r²SCAN+rVV10 predicts that the removal of one surface atom as SiCl4(g) on rearranged form of bare β-Si3N4(0001), after adsorbing 4.0 Cl per nm² (1.50 nm² cell) (remark: not checked against measurements; a rebuilt layer, which a real surface needn't reach; an upper bound) has an energy of removal at the most favourable site found, using surface ligands where any are needed of 8.39 eV. rev-vdW-DF2//r²SCAN+rVV10 predicts that the removal of one surface atom as H2O(g) on F-containing amorphous HfO2 (restructured, HF uptake of 5.0 molecules nm⁻²) (1.20 nm² surface cell) (remark: not checked against measurements; a rebuilt layer, which a real surface needn't reach; an upper bound; one patch of a glass that a learned potential made) has an energy of removal at the most favourable site found, using surface ligands where any are needed of 1.27 eV. rev-vdW-DF2//r²SCAN+rVV10 predicts that the removal of one surface atom as SiS(g) on initially clean NiSi(010) (Pnma setting, b the shortest axis) after adsorption of 0.9 S/nm² (1.13 nm² surface cell) (remark: not checked against measurements; a rebuilt layer, which a real surface needn't reach; an upper bound; the starting surface has a lower form) has an energy of removal at the most favourable site found, using surface ligands where any are needed of 4.39 eV. HSE06//r²SCAN+rVV10 gives the removal of one surface atom as GeH2(g) on Ge(100)-(2×1) surface with every dimer terminated by one H per atom, loaded with 2.3 HCl/nm² (1.28 nm² surface cell) (remark: not checked against measurements; a rebuilt layer, which a real surface needn't reach; an upper bound) an energy of removal at the most favourable site found, using surface ligands where any are needed of 2.32 eV. r²SCAN+rVV10 gives the removal of one surface atom as RhF3(g) on initially unpassivated rhodium (111) surface with fluorine adsorbed to an areal density of 8.0 atoms/nm² (0.75 nm² surface cell) (remark: not checked against measurements; an upper bound; r2SCAN+rVV10's magnetism here may be an artefact) an energy of removal at the most favourable site found, using surface ligands where any are needed of 5.12 eV. HSE06//r²SCAN+rVV10 predicts that the removal of one surface atom as SiBr4(g) on initially bare Si(111)-(2×2) adatom–rest-atom surface after adsorption of 7.8 HBr per nm² (1.53 nm² surface cell) (remark: not checked against measurements; a rebuilt layer, which a real surface needn't reach; an upper bound) has an energy of removal at the most favourable site found, using surface ligands where any are needed of 0.45 eV. r²SCAN+rVV10 predicts that the removal of one surface atom as AuCl3(g) on initially unpassivated gold (111) surface with chlorine adsorbed to an areal density of 6.9 atoms/nm² (0.87 nm² surface cell) (remark: not checked against measurements; a rebuilt layer, which a real surface needn't reach; an upper bound) has an energy of removal at the most favourable site found, using surface ligands where any are needed of 3.80 eV. HSE06//r²SCAN+rVV10 predicts that the removal of one surface atom as SiH(g) on initially unpassivated 4H-SiC(11-20) with 1.9 nm⁻² adsorbed H (1.07 nm² surface cell) (remark: not checked against measurements; an upper bound) has an energy of removal at the most favourable site found, using surface ligands where any are needed of 9.30 eV. HSE06//r²SCAN+rVV10 gives the removal of one surface atom as AsH3(g) on initially unpassivated GaAs(110) with hydrogen adsorbed to an areal density of 8.9 atoms/nm² (1.35 nm² surface cell) (remark: not checked against measurements; an upper bound) an energy of removal at the most favourable site found, using surface ligands where any are needed of 2.52 eV. RPBE//r²SCAN+rVV10 gives the removal of one surface atom as GeCl4(g) on initially clean rutile GeO2(110) with 3.7 O atoms per nm² each replaced by 2 Cl atoms (1.07 nm² surface cell) (remark: not checked against measurements; an upper bound; sensitive to the slab's thickness) an energy of removal at the most favourable site found, using surface ligands where any are needed of -1.93 eV. r²SCAN+rVV10 gives the removal of one surface atom as Ir(g) on initially unpassivated iridium (100) surface with fluorine adsorbed to an areal density of 10.2 atoms/nm² (1.18 nm² surface cell) (remark: not checked against measurements; an upper bound) an energy of removal at the most favourable site found, using surface ligands where any are needed of 7.72 eV. r²SCAN+rVV10 gives the removal of one surface atom as Ti(g) on TiSi2(C54)(001), rearranged from the bare surface, at 0.6 adsorbed Br per nm² (1.57 nm² surface cell) (remark: not checked against measurements; a rebuilt layer, which a real surface needn't reach; an upper bound) an energy of removal at the most favourable site found, using surface ligands where any are needed of 6.85 eV. HSE06//r²SCAN+rVV10 predicts that the removal of one surface atom as TiCl4(g) on tetragonal SrTiO3(001) (TiO2 termination), clean at the outset, after O→Cl exchange of 5.0 O per nm² with 2 Cl per O removed (1.21 nm² surface cell) (remark: not checked against measurements; a rebuilt layer, which a real surface needn't reach; an upper bound) has an energy of removal at the most favourable site found, using surface ligands where any are needed of 1.87 eV. r²SCAN+rVV10 predicts that the removal of one surface atom as GaCl3(g) on (0001)-oriented GaN with OH (θ = 0.75) and H2O (θ = 0.25) preadsorbed on separate top Ga atoms, plus HCl adsorbed at an areal density of 5.7 × 10¹⁴ cm⁻² (1.05 nm² surface cell) (remark: not checked against measurements; a rebuilt layer, which a real surface needn't reach; an upper bound; the polar slab has an unscreened field; the starting surface has a lower form) has an energy of removal at the most favourable site found, using surface ligands where any are needed of 3.94 eV. rev-vdW-DF2//r²SCAN+rVV10 gives the removal of one surface atom as Mo(g) on initially unpassivated molybdenum (211) surface with nitrogen adsorbed to an areal density of 4.1 atoms/nm² (0.97 nm² surface cell) (remark: not checked against measurements; a rebuilt layer, which a real surface needn't reach; an upper bound; r2SCAN+rVV10's magnetism here may be an artefact) an energy of removal at the most favourable site found, using surface ligands where any are needed of 7.42 eV. r²SCAN+rVV10 gives the removal of one surface atom as SiCl2(g) on (2×1)-reconstructed Si0.5Ge0.5(100) surface with every dimer atom capped by a single Cl, after adsorbing 6.5 × 10¹⁴ O atoms/cm² (1.23 nm² surface cell) (remark: not checked against measurements; a rebuilt layer, which a real surface needn't reach; an upper bound; one random arrangement of the alloy) an energy of removal at the most favourable site found, using surface ligands where any are needed of 3.56 eV. rev-vdW-DF2//r²SCAN+rVV10 predicts that the removal of one surface atom as H2O(g) on initially bare Cu2O(111), after adsorbing 9.7 HCl per nm² (1.24 nm² cell) (remark: not checked against measurements; a rebuilt layer, which a real surface needn't reach; an upper bound) has an energy of removal at the most favourable site found, using surface ligands where any are needed of 0.73 eV. r²SCAN+rVV10 gives the removal of one surface atom as CCl(g) on diamond(100)-(2×1), with one H on each dimer atom, after replacing 7.9 H per nm² by Cl (1.01 nm² cell) (remark: not checked against measurements; an upper bound) an energy of removal at the most favourable site found, using surface ligands where any are needed of 9.18 eV.